Computed values

1. (101) surface of α-cristobalite SiO2 with a single-silanol density of 4.9 nm⁻², etch step (*O)SiF3 + NH3(g) → *OH + SiF3(NH2)(g) (NH3 breaking the last Si-O back bond; once the site has reacted with 2 HF), 1.63 nm² slab model: r2SCAN+rVV10 length of the new O-H bond in the product 0.96 Å